According to r2SCAN, the (001) surface of SrZn2AlGe (Imm2) (ending in Zn over ZnAl) has an E_vac − EF of 3.7 eV.